Computed values

orthorhombic YSc3 in No. 44 by DFT (r2SCAN) → single-crystal elastic constant C11 96.7 GPa, single-crystal elastic constant C12 20.2 GPa, single-crystal elastic constant C13 39.2 GPa, single-crystal elastic constant C22 107 GPa, single-crystal elastic constant C23 20.0 GPa, single-crystal elastic constant C33 97.8 GPa